Calculated properties

formula; case; theory; remark; atoms-in-molecules charge of Y, fifth atomic layer [e]
clean InN(0001)-(2×2) with In adatoms; neutral Y atom on In's site, A = 1.30 nm² per surface cell; r2SCAN+rVV10; its electronic state is in doubt; 2.01